First-principles data

DFT-r2SCAN run on amorphous FeCoSiP (atomic ratio Fe:Co:Si:P = 48:22:5:25) (remark: a learned potential made the glass; this method failed its lab check) finished: κL(300 K) = 0.79 W/(m K)
r2SCAN+rVV10 run on amorphous Al₃₂.₉La₉.₈O₄₃.₅N₁₃.₇ (remark: a learned potential made the glass) finished: Cahill–Pohl κ_min at 300 K = 1.1 W/(m K), Cahill–Pohl κ_min in the high-temperature limit = 1.4 W/(m K), longitudinal speed of sound = 6.46 km s⁻¹, shear wave velocity = 3.44 km s⁻¹
r2SCAN+rVV10 run on amorphous Zn₂₁Sn₁₉.₄O₅₉.₇ (remark: a learned potential made the glass) finished: Cahill–Pohl κ_min at 300 K = 0.98 W/(m K), Cahill–Pohl κ_min in the high-temperature limit = 1.1 W/(m K), longitudinal speed of sound = 5.32 km s⁻¹, shear wave velocity = 2.68 km s⁻¹
r2SCAN+rVV10 run on amorphous In80W20 oxide (remark: a learned potential made the glass) finished: average Z*(In) = 3.38 e, average Z*(O) = -2.12 e, average Z*(W) = 5.55 e